The (321) surface of Nb3Ir (Pm-3n) was studied in DFT-r2SCAN, where its surface energy γ equals 2.87 J/m².

Within DFT-r2SCAN, the Zn<sub>12</sub>As<sub>7</sub>Te<sub>2</sub>(110) surface (#12) is found to have a surface energy γ of 0.45 J/m².

The (0001) surface of Sn5Te6 (R-3m) was studied in DFT-r2SCAN, where its surface energy γ equals 0.06 J/m².

Within DFT-r2SCAN, the B<sub>2</sub>AsP(102) surface (#122) is found to have a surface energy γ of 1.83 J/m².

the InAsO<sub>4</sub>(130) surface (#63) was studied in DFT-r2SCAN, where its surface energy γ equals 0.89 J/m².

Within DFT-r2SCAN, the Sc<sub>3</sub>C<sub>2</sub>(11-20) surface (#156) is found to have a surface energy γ of 1.88 J/m².

the Fe<sub>2</sub>Ga(100) surface (#123) was studied in DFT-r2SCAN, where its surface energy γ equals 1.89 J/m².

Within r2SCAN+rVV10, the (001) surface of Cs2UO4 (Pnma) is found to have a surface energy γ of 0.33 J/m².